| compound | case | theory | remark | initial-state Ga 1s core-level shift (CLS) from the mean Ga binding energy in the defect-free film [eV] | change in the atom's initial-state Ga 1s binding energy on introducing the defect [eV] |
|---|---|---|---|---|---|
| a-GaZnO (Ga:Zn = 2:1) | Ga atom (bonded to 4 O; 3.31 Å from the defect) at an O vacancy (charge 0; the missing O was bonded to 3 Ga; nearest metals Ga at 1.4 Å, Ga at 2.2 Å, Ga at 2.8 Å, Zn at 3.3 Å and Ga at 3.3 Å) | r²SCAN | not checked against measurements; a learned potential made the glass; with the core hole its sign may differ | 0.61 | 0.24 |
| a-InGaO (In:Ga = 1:5) | Ga atom (bonded to 4 O; 3.25 Å from the defect) at an O vacancy holding one H (charge -1; as H on metal; the missing O was bonded to 3 Ga; nearest metals Ga at 1.9 Å, Ga at 2.1 Å, Ga at 2.2 Å, Ga at 3.2 Å and Ga at 3.3 Å) | r²SCAN | not checked against measurements; a learned potential made the glass; metals trap two of the electrons, and in HSE06 such forms are almost never as stable as charge +1; without the cell's charged background, about 0.2 eV higher per unit of positive charge; with the core hole its sign may differ | -0.12 | 0.00 |